Compound, Space group, Theory, Result
Al3TiO6, P1, r2SCAN+U, elastic shear modulus 126 GPa; Young's modulus of elasticity 321 GPa
FeInO₃, "Pna2₁, No. 33", DFT-r2SCAN, spin-spiral energy gain over the lowest collinear state 0.0 meV per magnetic atom; share of the cost of twisting the spins removed by exchange frustration 15 %; departure from collinearity between the closest mutually rotated neighbouring moments in the spiral 0.00 °; spin rotation per unit length along the spiral propagation direction 0 ° per nm
FeVS₄, "I4̄, No. 82", DFT-r2SCAN, volume 23.5 Å3/atom
Hf₂TiN₄, "C2/m, No. 12", DFT-r2SCAN, E_f -1.76 eV/atom